Formula & Method & Result \\
\hline
Ge(001) covered by ScSe & r²SCAN & interface energy 0.46 J/m² \\
Na2Te(110) [Fm-3m]/InTaO4(010) [P2/c] interface & r2SCAN+rVV10 & work of separation 1.01 J/m²; shortest distance across 2.27 Å; interface dipole -0.71 eV \\